DFT results

CoNiSi2Ge2 in P4mm, 1 + 1 superlattice by revPBE (remark: doubtful: it includes the strain energy of another functional's geometry) -> ΔHf -0.25 eV/atom
InY₂N₃ in Immm by DFT-PBE -> ΔHf -1.04 eV/atom
Sn2Si3Ge3 in Pm, 1 + 1 superlattice by DFT-PBE -> ΔHf 0.09 eV/atom
Zn₂NiGaSb₂ in P4̄m2, SL with (m, n) = (1, 1) by DFT-PBEsol -> ΔHf -0.03 eV/atom
MnP-type PdSi in Pnma by DFT-PBE (remark: doubtful: it includes the strain energy of another functional's geometry) -> ΔHf -0.53 eV/atom; vs measured: formation enthalpy -54 kJ/mol
WMoGe₂Si₂ in Cmm2, SL with (m, n) = (2, 2) by DFT-PBEsol -> ΔHf -0.27 eV/atom
SnAlZr₆ in Pm3̄ by PET-OMat-S (machine-learned potential) -> ΔHf -0.31 eV/atom
TaSnC2 in P3m1, 2 + 2 superlattice by WC (remark: doubtful: it includes the strain energy of another functional's geometry) -> ΔHf 0.45 eV/atom
MgSn2Br6 in P-31m by SCAN (remark: doubtful: it includes the strain energy of another functional's geometry) -> ΔHf -1.13 eV/atom
Ag2Li4BiSb in P4/mmm, 1 + 1 superlattice by PET-MAD-S 1.6 (machine-learned potential) (remark: doubtful: the cells may differ in a second way, such as a distortion that only some of them made, so their differences needn't come from the stated change) -> ΔHf -0.41 eV/atom
CdMgSi₂As₂P₂ in C2, SL with (m, n) = (1, 1) by DFT-r2SCAN -> ΔHf -0.36 eV/atom
MgGeAsP in I2₁2₁2₁, SL with (m, n) = (1, 1) by DFT (LDA) (remark: doubtful: it includes the strain energy of another functional's geometry) -> ΔHf -0.27 eV/atom
ThGeTe in I4/mmm by DFT-r2SCAN -> ΔHf -1.14 eV/atom
ordered ZnTe₀.₅S₀.₅ in Cm by BLYP (remark: doubtful: it includes the strain energy of another functional's geometry) -> ΔHf -0.61 eV/atom
MgSrCa₂Si₂ in Pmc2₁, SL with (m, n) = (1, 1) by PET-OMat-S+D3(BJ) (machine-learned potential) -> ΔHf -0.41 eV/atom
CoNiGe4 in P4/mmm by AM05 (remark: doubtful: it includes the strain energy of another functional's geometry) -> ΔHf -0.16 eV/atom
AlGaPSb in Pm, 2 + 2 superlattice by PET-OMat-S (machine-learned potential) -> ΔHf -0.25 eV/atom
PdPtTe₂Se₂ in P2, SL with (m, n) = (2, 2) by rVV10 (remark: doubtful: it includes the strain energy of another functional's geometry) -> ΔHf -0.25 eV/atom
FeCrTe₂ in Pmma, SL with (m, n) = (1, 1) by DFT-PBEsol (remark: not the ground state) -> ΔHf 0.09 eV/atom
VGeO₄ in P4̄2₁m, SL with (m, n) = (2, 2) by DFT-r2SCAN (remark: doubtful: it includes the strain energy of another functional's geometry) -> ΔHf -2.24 eV/atom
Sn₂Ni₂Cu₃Ag in Pmm2 by DFT-PBEsol -> ΔHf -0.02 eV/atom
WNbGeSi₃ in Cm by DFT (LDA) (remark: doubtful: it includes the strain energy of another functional's geometry) -> ΔHf -0.41 eV/atom
Ga₂InAlSbAs₃ in R3m, SL with (m, n) = (2, 2) by PBE+D3(BJ) (remark: doubtful: it includes the strain energy of another functional's geometry) -> ΔHf -0.18 eV/atom
SnHf₂SiO₈ in Pc, SL with (m, n) = (2, 2) by SevenNet-l3i5+D3(BJ) (machine-learned potential) -> ΔHf -2.81 eV/atom